Calculated properties

Task: estimate the SevenNet-l3i5 (machine-learned potential) result for K6B2Sb3As (P1, no. 1).
Answer: volume 35 Å³/atom

Q: What does HSE06 give for ordered CaAuAs0.5P0.5 (P3m1, no. 156) (remark: doubtful)?
A: The calculated band gap is 0.0 eV.

Task: estimate the r2SCAN result for Sr4SbPBr2 (I-4m2, no. 119) (at a pressure of 4 GPa).
Answer: volume 31 Å³/atom

Task: estimate the HSE06+D3 result for ZnI2 (P-3m1, no. 164).
Answer: calculated smallest direct gap 3.350 eV
In experiments on ZnI2 (I41/acd), the band gap is 4.75 eV.

Task: estimate the PET-OMat-S+D3(BJ) (machine-learned potential) result for ordered In0.5Ga0.5Te (P3m1, no. 156) (+2.4% equibiaxial strain in (0001), other strain components zero).
Answer: energy relative to the unstrained cell 8.817 meV/atom and mean in-plane stress, positive in tension 1.716 GPa

Q: What does SOGGA11 give for Cd3HgSTe3 (P3m1) (-1.5% uniaxial strain along [11-20], other dimensions held)?
A: The energy relative to the unstrained cell is 1.875 meV/atom and the uniaxial stress, positive in tension is -0.763 GPa.

Q: What does HSE06 give for Ca2TlInBr5Cl (P1, no. 1)?
A: The calculated band gap is 4.3 eV.

Task: estimate the HISS result for GaAlBiSb (Cc) (+1.5% shear strain between [001] and [010]).
Answer: calculated smallest direct gap 0.862 eV, energy relative to the unstrained cell 0.772 meV/atom and shear stress 0.550 GPa